| compound | symmetry | case | functional | remark | result |
|---|---|---|---|---|---|
| cleavage of the Si–Si bond in the Si cluster model Si(SiH3)(OH)2-SiH3 by aqueous OH⁻ | - | with 6 extra explicit water molecules and 1 M etchant, via an associative route | ωB97M-V/SMD//B3LYP-D4 | this method missed its lab check; the change with temperature is unreliable | free energy of activation ΔG_act (80 °C, max. rise from reactants or any prior minimum) 54.1 kJ/mol; log10 of the Eyring rate constant per bond (s⁻¹) at 80 °C and 1 M etchant 4.9 |
| monoclinic gallia | - | Zr_Ga-v_O pair, Ga site with 6 O neighbours at a mean 2.00 Å and O site with 3 Ga neighbours at a mean 1.87 Å, magnetic moment 1 μ_B at q = +2 and 0 μ_B at q = +1, metastable configuration at q = +2 | DD-r2SCAN | one charge is never the lowest (negative U); the pair isn't bound at some charges; such values missed their lab check | emission linewidth at 0 K for electron capture by the +2 charge state 0.55 eV |
| α-cristobalite SiO2(101) surface with 4.9 single silanol groups per nm² | - | band of the Si-O stretch of OH bonded to Si (the lower in wavenumber of 2 such; one mode per cell) at the reacting site after the step Zn-O-H* + HfCl4 → Zn-O-HfCl3* + HCl (earlier: ZnMe2 binds at O-H and loses Me as CH4, then H2O replaces the grafted group's Me with OH, releasing CH4), 1.6 nm² surface cell | r2SCAN+rVV10 | the product may have lower forms | mean bond distance of the stretching bonds 1.646 Å; interatomic force constant along the bond axis, from the Cartesian Hessian 23.5 eV/Å²; contribution of the assigned motion to the band 69 % |
| a 6-atom Sn cluster on monolayer MoSe2 | - | lowest flat-lying form | r2SCAN+rVV10 | - | minimum intra-cluster Sn-Sn bond length 2.82 Å; shortest distance to a surface Se atom 3.25 Å; Bader charge transfer from the cluster to the support (positive when the cluster loses electrons) 0.40 e; Σm_Hirshfeld over the cluster atoms (spin only) 1.3 Bohr magnetons; E_adh (vs. isolated cluster at its as-adsorbed geometry, positive if bound) 1.24 eV |
| reaction Mo(CH2CHCH2)Cp(CO)2(g) + 23/3 O3(g) → Mo(s) + 10 CO2(g) + 5 H2O(g) | - | - | ωB97M-V with measured sublimation enthalpies | this method missed its lab check | reaction enthalpy ΔH at T = 298 K -65.68 eV |
| amorphous indium gallium zinc oxide with an atomic ratio of In:Ga:Zn = 10:1:1 | - | O atom (bonded to 3 In and 1 Zn; 3.52 Å from the defect) at an O vacancy with one H 2.6 Å away (charge -1; as H on metal; the missing O was bonded to 3 In; the metals nearest to the vacant site are In at 1.9 Å, In at 2.2 Å, In at 2.3 Å, In at 2.9 Å and Zn at 3.2 Å) | HSE06 on r2SCAN geometries | such values missed their lab check; a learned potential made the glass; it may ionize in a larger cell; metals trap two of the electrons, and in HSE06 such forms are almost never as stable as charge +1 | NQCC C_Q for ¹⁷O -2.62 MHz |
| gaseous CrCp(NH2)⁻ | - | sextet, anion of: amido(cyclopentadienyl)chromium | ωB97X-D3(BJ) | - | zero-point energy EZP 2.857 eV |
| decomposition of SiBrI* into SiI* and Br* over Si/Ti-terminated TiSi2(131) in the C54 phase (lattice constants ordered a < b < c) | - | - | harmonic transition-state theory on RPBE//rev-vdW-DF2 | a bond is so stretched that an adsorbate may be little more than its pieces; further bonds break past the saddle | log10 of the forward rate constant in s⁻¹ at 200 °C 12.1; log10 of the forward rate constant in s⁻¹ at 300 °C 12.2; log10 of the forward rate constant in s⁻¹ at 400 °C 12.2 |
| AlOs | Pm-3m | neutral v_Os, element-rich limits at μi = μi(pure element) or where a vacancy formation energy reaches zero, other compounds neglected | r2SCAN | not checked against measurements | defect formation energy (Os-rich) 1.46 eV; defect formation energy (Al-rich) 0.57 eV |
| non-crystalline Ga-Zn oxide of metal composition Ga:Zn = 1:5 | - | O atom (bonded to 2 Ga and 1 Zn at 1.79 to 2.12 Å), defect-free, melt-quenched sample 5 | r2SCAN | such values missed their lab check; a learned potential made the glass | NQCC C_Q for ¹⁷O 5.21 MHz; EFG asymmetry parameter η 0.54 |
| elemental silicon | - | Pt_Si-Sb_Si pair, charge 0, spin 1/2, about Cs symmetry, nucleus: Si with 4 Si at 2.35 to 2.36 Å, 5.91 Å from the atom with the most spin, mean of 2 alike | PBEsol on HSE06 geometries | the isotropic part lacks core polarization | ²⁹Si a_iso -25.3 MHz; axial component b of the ²⁹Si hyperfine tensor (A∥ = a + 2b) -3.43 MHz |
| gaseous Cu(acac)(thf) | - | name: (acetylacetonato)(tetrahydrofuran)copper | ωB97M-V without VV10//ωB97X-D3(BJ) | - | dipole moment 4.42 D |
| amorphous indium gallium zinc oxide with an atomic ratio of In:Ga:Zn = 2:1:3 | - | Zn atom (neighbours O at 1.90, 1.92 and 1.97 Å; H at 1.76 Å; nearest metal Zn at 2.87 Å; 1.76 Å from the defect) at an O vacancy holding one H (charge +1; as H on metal; the missing O was bonded to 2 In and 2 Zn; nearest metals Zn at 1.8 Å, In at 2.0 Å, In at 2.5 Å, Zn at 2.7 Å and In at 3.5 Å) | r2SCAN | not checked against measurements; a learned potential made the glass; without the cell's charged background, about 0.2 eV higher per unit of positive charge; with the core hole its sign may differ | Zn 1s binding energy shift in the initial-state approximation, relative to the Zn mean in the pristine film 0.72 eV; initial-state ΔBE(Zn 1s) vs. the same atom without the defect 0.88 eV |
| gallium mononitride | - | Ca_Ga-Mg_Ga pair, lowest formation energy configuration for each q | HSE06 | not checked against measurements | E(1−/0) - E_VBM 0.40 eV; dε(0/-1)/dP, referenced to the VBM -3 meV/GPa; pressure coefficient of the (0/-1) transition level relative to the conduction band, as depth below the CBM 41 meV/GPa |
| fluorinated bixbyite Y2O3(111), with 3.1 F per nm² | - | reaction YH2* + F* + H2(g) → YH3* + HF(g) at a top Y atom (originally bonded to 3 O and 3 F), 1.94 nm² cell | r2SCAN+rVV10 | not checked against measurements | reaction energy for uptake of the ligand 2.48 eV |
| gas-phase ligand exchange Rh(Me-amd)(CO)2 + SiH3N(CH3)2 → Rh(N(CH3)2)(CO)2 + SiH3N(C(CH3)(NCH3))(CH3) | - | Me-amd: N,N'-dimethylacetamidinate | transition-state theory with Eckart tunneling on r2SCAN-D4//ωB97X-D3(BJ) | not checked against measurements; in ωB97M-V at 300 °C it's limited by the products' separation, so only an upper bound | log10 rate constant (cm3 molecule-1 s-1, 100 °C, high-P limit) -23.4; log10 rate constant (cm3 molecule-1 s-1, 200 °C, high-P limit) -20.4; log10 rate constant (cm3 molecule-1 s-1, 300 °C, high-P limit) -18.6; log10 rate constant (cm3 molecule-1 s-1, 400 °C, high-P limit) -17.9 |
| wurtzite ZnO | P63mc | Cr on Zn's site, charge +2, 2 unpaired electrons, no free-carrier scattering, 1e20 defects/cm³ | HSE06 (partly with r2SCAN force constants) + T-matrix and Boltzmann transport | the same calculation in r2SCAN missed its lab check on dopants that give free carriers; the defect's scattering is probably a little low; leaves out scattering by the defect's spin or reorientation | average phonon-defect relaxation rate 1/τ at 1.5 THz, force-constant change only 1.2 ns⁻¹; average phonon-defect relaxation rate 1/τ at 2 THz, force-constant change only 4.1 ns⁻¹; average phonon-defect relaxation rate 1/τ at 3 THz, force-constant change only 50 ns⁻¹; average phonon-defect relaxation rate 1/τ at 4 THz, force-constant change only 65 ns⁻¹ |
| monoclinic ZrO2 | P21/c | C on O's site, on the O site with 3 Zr neighbours at a mean 2.09 Å, net spin 1 μB at charge +1 and 0 μB at charge 0, in a metastable form at charge 0 | DD-r2SCAN | one charge is never the lowest (negative U); the host also self-traps holes; such barriers missed their lab check, and real ones can be far lower | classical hole-capture energy barrier from the crossing of the configuration-coordinate curves, initial charge 0 1.95 eV; hole capture barrier from Marcus theory (initial charge state 0) 1.91 eV |
| LiNbO3-type lithium metatantalate | - | Na_Ta | r2SCAN | this charge state isn't settled | Bader charge on Na for defect charge state q = +1 0.86 e |
| free-standing MoSi2N4 monolayer with an Au adatom | - | - | HSE06 | a charge is only barely stable | equilibrium charge state at midgap 0.00 e; highest stable charge state 1 e; lowest stable charge state -1 e |
| adsorbate-free Co(0001) | - | Ga atom (bonded to 3 C, and to 3 Co of the surface) of intact adsorbed GaEt3, surface coverage 1.19 nm⁻² | PBEsol ΔSCF on r2SCAN+rVV10 geometries | not checked against measurements; at best metastable, as a reacted form is lower | ΔBE(Ga 2p3/2) + Φ(adsorbate-free surface), relative to Ga coordinated to 3 C in gaseous GaEt3 -1.97 eV |
| amorphous In-Zn oxide (In:Zn = 5:1) | - | In atom (bonded to 6 O; 3.08 Å from the defect) at interstitial H (charge +1; as a hydroxyl; nearest metals Zn at 2.4 Å, In at 2.6 Å, In at 2.7 Å, In at 3.0 Å and In at 3.1 Å) | r2SCAN | such values missed their lab check, which had only other elements; a learned potential made the glass | ¹¹⁵In quadrupolar coupling constant C_Q -300 MHz; EFG asymmetry parameter η 0.27 |
| single germanium atom supported on bare α-Al2O3(0001) | - | - | r2SCAN+rVV10 | - | adatom–O bond length (shortest) at the most stable site 1.93 Å; adatom height at the lowest-energy site, relative to the outermost atom of the clean surface 1.69 Å; Bader charge at the preferred adsorption site 0.11 e; abs(ms) of the adatom from Hirshfeld partitioning, lowest-energy adsorption site 0.00 Bohr magnetons |
| amorphous-phase TiO2 | - | reaction Ti-O + HCl → Ti-Cl + H-O of one molecule with one Ti-O bond, for one 1.92 Å Ti–O bond chosen for its low-energy transition state, attacked Ti coordinated by 5 O, leaving O by 3 Ti, Ti–O–Ti angles 101° and 131° to that bond | rev-vdW-DF2 on r2SCAN+rVV10 geometries | barely checked against measurements; a learned potential made the glass; probably about 0.2 eV too low, to judge by coupled cluster on molecules; the search is unsure in glasses with a metal; next to no barrier is left with zero-point energy; the attacked bond doesn't fully break | barrier height from the molecule's lowest-energy configuration adjacent to the bond 0.03 eV |